Computed values

Ru2SrO6 [P-31m], substitutional silicon impurity at the oxygen site (SiO), with 5.56% silicon by r2SCAN -> c 5.083 angstrom, mean dopant–neighbour distance over the 2 closest atoms 1.635 angstrom, ΔV/V (per-atom volumes) -0.720 %
tetragonal FeSi2, substitutional ruthenium impurity at the silicon site (RuSi), sublattice concentration 1/16 by PBEsol -> energy of substitution 1.24 eV
MnHf4 [I4/m] by r2SCAN -> electronic density of states near the Fermi level (within about 0.2 eV) 0.846 states/eV per atom
Cd6SSe4Te [C2], (100)-oriented surface, 12.9-Å-thick slab by LDA -> ionization potential 5.71 eV
Sn3Pd2IrLa3 [P-62m], neutral lanthanum interstitial (La(i)), supercell size: 27 atoms, reference: pure elements by AM05 (remark: doubtful: it includes the strain energy of another functional's geometry) -> formation energy E_f 4.17 eV
PdPtMg3 [Cmcm], (010)-oriented surface, 15.9-Å-thick slab by HSE06 -> workfunction 2.71 eV
Pd7Pt3 [C2/m], (100)-oriented surface, 13.7-Å-thick slab by HSE06 -> calculated energy gap 0.00 eV
AlNiPdRh [F-43m], (110)-oriented surface, 8.4-Å-thick slab by HSE06 -> calculated energy gap 0.00 eV